| Formula | Symmetry | Case | Method | Result |
|---|---|---|---|---|
| PrNiB4 | I4/mmm, No. 139 | - | PBE | ΔEf -0.51 eV/atom |
| Ta2W2Mo3 | C2/m | -2.4% biaxial strain in the (001) plane, other dimensions held | r²SCAN | average nearest-neighbor distance 2.694 Å; minimum distance from Ta to its nearest neighbors 2.694 Å; longest center-to-vertex distance in the Ta coordination polyhedron 2.780 Å |